Simulation summary

CHGNet 0.3.0 (machine-learned potential) predicts that the Sc-Sn compound Sc3Sn (space group P63/mmc) has a lowest optical phonon frequency at Γ (imaginary shown as negative) of 60.88 cm⁻¹. HSE06 gives Mg3STe2 (space group P-3m1) a lowest optical phonon frequency at Γ (imaginary shown as negative) of 66.03 cm⁻¹. PET-OMat-S (machine-learned potential) predicts that PtIr2CuAl4 (space group P4mm) has a lowest optical phonon frequency at Γ (imaginary shown as negative) of 58.23 cm⁻¹. PBEsol gives wolframite-type GaTaO4 (space group P2/c) ((001) in-plane biaxial strain of -1.2%) a lowest optical phonon frequency at Γ (imaginary shown as negative) of 114.4 cm⁻¹. rVV10 gives ZrSnS2Se2 (space group Pm) a lowest optical phonon frequency at Γ (imaginary shown as negative) of 51.50 cm⁻¹. PBEsol predicts that the yttrium silver selenide YAgSe2 (space group C2/m) has a lowest optical phonon frequency at Γ (imaginary shown as negative) of 53.86 cm⁻¹, a mean clamped-ion dielectric constant of 8.684 and a directionally averaged long-wavelength refractive index of 2.947. PET-MAD-S 1.6 (machine-learned potential) predicts that the lanthanum aluminum silicide LaAl2Si2 (space group P-3m1) (biaxially strained by +3% in the (0001) plane, cell otherwise fixed) has a lowest optical phonon frequency at Γ (imaginary shown as negative) of 117.9 cm⁻¹. SevenNet-l3i5 (machine-learned potential) gives PbSc2RuO6 (space group R3) a lowest optical phonon frequency at Γ (imaginary shown as negative) of 84.09 cm⁻¹. PBEsol gives the W-Mo compound WMo2 (space group Fmmm) (same cell size and shape as NbMo2) a lowest optical phonon frequency at Γ (imaginary shown as negative) of 128.1 cm⁻¹. PBEsol predicts that AuAgCu (space group Imm2) has a lowest optical phonon frequency at Γ (imaginary shown as negative) of 99.35 cm⁻¹. r2SCAN+D3(BJ) gives Sr4AgAs (space group P2/m) a lowest optical phonon frequency at Γ (imaginary shown as negative) of 39.56 cm⁻¹. PBEsol gives Mg2Zn3CdS2Se4 (space group P1) ((100) in-plane biaxial strain of -3%) a lowest optical phonon frequency at Γ (imaginary shown as negative) of 45.95 cm⁻¹.